Formula  Case  Method  Remark  Result
hydroxylated α-quartz SiO₂(0001) (9.7 geminal OH/nm²)  surface O atom (bonded to Si, and to Al of the adsorbate; accepting an H bond from O; 0.2 Å below the adsorbate-free surface's top heavy atom) beside the adsorbed product of the step O-H* + AlMe3 → O-AlMe2* + CH4, coverage 0.70 per nm²  PBEsol ΔSCF on r2SCAN+rVV10 geometries  its lab check passed, but had no case like this; the product may have lower forms  O 1s core-level binding energy (CLBE, from the surface's pre-adsorption vacuum level, aligned to one measured peak) 536.78 eV; O 1s chemical shift referenced to the substrate's own O 1s line -1.20 eV
hydroxylated monoclinic ZrO2(-111), with 4.5 bridging OH per nm²  surface O atom (bonded to 3 Zr, and to Ti of the adsorbate; 0.8 Å below the adsorbate-free surface's top heavy atom) beside the adsorbed product of the step O-H* + TiCl4 → O-TiCl3* + HCl, coverage 0.75 per nm²  r2SCAN ΔSCF on r2SCAN+rVV10 geometries  its lab check passed, but had no case like this; the product may have lower forms  O 1s core-level binding energy (CLBE, from the surface's pre-adsorption vacuum level, aligned to one measured peak) 534.87 eV; O 1s chemical shift referenced to the substrate's own O 1s line 0.21 eV; ΔBE_initial(O 1s) vs. substrate peak 0.33 eV; O 1s core-level shift from the substrate line (final-state part only) -0.12 eV
hydroxylated wurtzite ZnO(10-10), with 3.0 terminal OH, 3.0 bridging OH and 3.0 H2O per nm²  surface O atom (bonded to Zn, and to Si of the adsorbate; accepting an H bond from O; 0.1 Å below the adsorbate-free surface's top heavy atom) beside the adsorbed product of the step O-H* + SiH(NMe2)3 → O-SiH(NMe2)2* + HNMe2, coverage 0.75 per nm²  HSE06 ΔSCF on r2SCAN+rVV10 geometries  its lab check passed, but had no case like this; the product may have lower forms  O 1s core-level binding energy (CLBE, from the surface's pre-adsorption vacuum level, aligned to one measured peak) 535.14 eV; O 1s chemical shift referenced to the substrate's own O 1s line 0.19 eV
hydroxylated monoclinic HfO₂(1̄11) slab carrying 2.3 terminal OH groups, 2.3 bridging OH groups and 2.3 H₂O molecules per square nanometer of surface  surface O atom (bonded to H and Hf, and to Hf of the adsorbate; accepting an H bond from O; level with the adsorbate-free surface's top heavy atom) beside intact adsorbed HfCl4, coverage 0.76 per nm²  r2SCAN ΔSCF on r2SCAN+rVV10 geometries  its lab check passed, but had no case like this; a bond of the surface opens  O 1s core-level binding energy (CLBE, from the surface's pre-adsorption vacuum level, aligned to one measured peak) 536.81 eV; O 1s chemical shift referenced to the substrate's own O 1s line 2.08 eV; ΔBE_initial(O 1s) vs. substrate peak 1.06 eV; O 1s core-level shift from the substrate line (final-state part only) 1.02 eV
TiN(111)/monoclinic HfO₂(001)/TiN(111) capacitor  O atom (bonded to 3 Hf at 2.05 to 2.11 Å; 2.5 Å from the defect's centre; 3.3 Å into the monoclinic HfO2(001) from the electrode's outer plane) at interstitial O (0.9 Å outside the electrode's outer plane) in a stack  PBEsol ΔSCF on r2SCAN geometries  atoms' shifts narrowly missed their lab check; one small model of the interface; the oxide's binding energies are probably too high  O 1s CEBE (zero at EF, scale calibrated to one measured line) 531.33 eV
Mo(110) slab with a p(2×1) array of O adatoms in threefold-coordinated hollows (½ monolayer)  surface O atom (bonded to 3 Mo, and to Si of the adsorbate; 0.2 Å above the adsorbate-free surface's top heavy atom) beside reacted SiH2(NHtBu)2 (split into C8H21N2Si (on O) and H (on Mo)), coverage 0.55 per nm²  RPBE ΔSCF on r2SCAN+rVV10 geometries  its lab check passed, but had no case like this; other products may be lower  BE(O 1s) relative to the Fermi edge with single-line experimental calibration 531.70 eV
hydroxylated α-Al2O3(0001), with 15.3 bridging OH per nm²  surface O atom (bonded to H and 2 Al, and to Al of the adsorbate; 0.1 Å above the adsorbate-free surface's top heavy atom) beside the adsorbed product of the step O-AlMe(OiPr)* + H2O → O-Al(OH)(OiPr)* + CH4 (earlier: AlMe2(OiPr) monomer binds at O-H and loses Me as CH4), coverage 0.73 per nm²  PBEsol ΔSCF on r2SCAN+rVV10 geometries  its lab check passed, but had no case like this; the product may have lower forms  O 1s core-level binding energy (CLBE, from the surface's pre-adsorption vacuum level, aligned to one measured peak) 536.77 eV; O 1s chemical shift referenced to the substrate's own O 1s line 2.43 eV
bare C54-TiSi2(001)  O atom (bonded to C, and to Si and Ti of the surface) of intact adsorbed HCHO, coverage 0.64 per nm²  r2SCAN ΔSCF on r2SCAN+rVV10 geometries  its lab check passed, but had no case like this; the thin slab distorts; the surface is metastable, as it has a lower form  BE(O 1s) relative to the Fermi edge with single-line experimental calibration 531.96 eV
amorphous Ta₂O₅ with 4.7 OH groups/nm²  surface O atom (bonded to H and Ta, and to Zr of the adsorbate; donating an H bond to O; 1.1 Å below the adsorbate-free surface's top heavy atom) beside the adsorbed product of the step O-Zr(NMe2)3* + H2O → O-Zr(NMe2)2(OH)* + HNMe2 (earlier: Zr(NMe2)4 binds at O-H and loses NMe2 as HNMe2), coverage 0.79 per nm²  PBEsol ΔSCF on r2SCAN+rVV10 geometries  its lab check passed, but had no case like this; one small patch, and a learned potential made the glass; the surface is metastable, as it has a lower form; one NMe2 had taken a further hydrogen beforehand, which the equation doesn't show; the product may have lower forms  O 1s core-level binding energy (CLBE, from the surface's pre-adsorption vacuum level, aligned to one measured peak) 536.32 eV; O 1s chemical shift referenced to the substrate's own O 1s line 0.98 eV
Ti₃AlC(001)/a-HfO₂/Ti₃AlC(001) stack  O atom (bonded to 1 Ti at 2.04 Å and 2 Hf at 2.04 to 2.08 Å; 2.4 Å from the defect's centre; 2.2 Å into the amorphous HfO2 from the electrode's outer plane) at interstitial H (0.9 Å outside the electrode's outer plane) in a stack  LAK ΔSCF on r2SCAN geometries  atoms' shifts narrowly missed their lab check; one small model of the interface; the stack's own moments are left out; the oxide's binding energies are probably too high  O 1s CEBE (zero at EF, scale calibrated to one measured line) 531.05 eV
hydroxylated (111)-oriented slab of bixbyite Y₂O₃ with 3.1 bridged OH groups per nm²  surface O atom (bonded to 3 Y, and to Mo of the adsorbate; 0.8 Å below the adsorbate-free surface's top heavy atom) beside reacted MoO2Cl2 (split into ClMoO2 (on O and Y) and Cl (on Y)), coverage 0.52 per nm²  HSE06 ΔSCF on r2SCAN+rVV10 geometries  its lab check passed, but had no case like this; other products may be lower  O 1s core-level binding energy (CLBE, from the surface's pre-adsorption vacuum level, aligned to one measured peak) 534.10 eV; O 1s chemical shift referenced to the substrate's own O 1s line 1.29 eV
hydroxylated hexagonal La2O3(0001), with 10.0 OH per nm²  surface O atom (bonded to O and 3 La; 2.7 Å below the adsorbate-free surface's top heavy atom) beside reacted ClF3 (split into ClF2 (on La) and F (on La)), coverage 0.83 per nm²  PBEsol ΔSCF on r2SCAN+rVV10 geometries  its lab check passed, but had no case like this; one of several forms of this termination; the surface is metastable, as it has a lower form; other products may be lower; a little less sure, as it converged slowly  O 1s core-level binding energy (CLBE, from the surface's pre-adsorption vacuum level, aligned to one measured peak) 535.21 eV